DFT results

DD-PBE0 run on O vacancy in amorphous In–Ga–Zn–O with a cation ratio In:Ga:Zn of 3:1:1, EF at the CBM, referenced to ½O2 (remark: a learned potential made the glass; not checked against measurements) finished: standard deviation over samples of the lowest formation energy plus long-range migration barrier (charge +2) = 0.27 eV